the reaction Ir(acac)(CO)* → Ir(acac)* + CO* on Ir(100), acac: acetylacetonate | rev-vdW-DF2 | iridium-carbon distance in the activated complex (bond being broken) 2.50 Å | magnitude of the imaginary frequency at the transition state in the rigid-slab approximation 79 cm-1 | Bader charge on the adsorbate in the transition state (net) -0.48 e | change in forward activation energy on including zero-point energy -0.02 eV